DFT (PBEsol) gives D022 TiAl3 (I4/mmm) a lowest Γ-point phonon frequency excluding acoustic modes (imaginary reported as negative) of 202.9 cm⁻¹.
optB88-vdW gives the Ti-Co-Ni compound TiCo$_{2}$Ni (P4/mmm) a volume per atom of 11.6 Å³ per atom.